{"formula": "solid La(bipy)(hfac)3", "case": "molecular crystal, space group P-1, 4 formula units per primitive cell, hypothetical packing copied from the Tb analogue, an ordered model of a disordered crystal", "xc": "rev-vdW-DF2", "mean La-O bond length [Å]": 2.489, "mean La-N bond length [Å]": 2.655, "shortest intermolecular F-H contact [Å]": 2.34, "shortest intermolecular F-C contact [Å]": 3.05, "shortest intermolecular F-F contact [Å]": 2.75, "shortest intermolecular La-F contact [Å]": 4.26}